Simulation summary

Compound, System, Theory, Remark, Result
wurtzite ZnO with Li on 4.17% of the cation sites and Y on 4.17% of the cation sites, "stress-free, one quasi-random Zn44Li2Y2O48 cell", HSE06, not checked against measurements, c-axis longitudinal acoustic velocity with piezoelectric stiffening 6.18 km s⁻¹
bixbyite indium(III) oxide, "indium monovacancy (V_In), 6-fold O-coordinated In site, mean distance 2.19 Å, total magnetic moment 3 μB for q = +2 and 2 μB for q = +1", HSE06, the same atoms are lower as another defect; the spin is unsure; such energies were too low in their lab check, "vertical optical emission energy, conduction band to defect, charge +2 before capture 0.94 eV"